compound & expt. & theory & shear modulus [GPa] & Young's modulus [GPa] \\
\hline
ε-AuSn₂ & Young's modulus = 103 GPa (nanoindentation) & r2SCAN+rVV10 & 28 & 75 \\